Calculated properties

crystal & system & functional & remark & work function Φ [eV] \\
\hline
SmCoGe & thin (100)-oriented layer, approximately 11 Å thick, with Pb on the outermost Ge sites & DFT-PBEsol & doubtful & 4.1 \\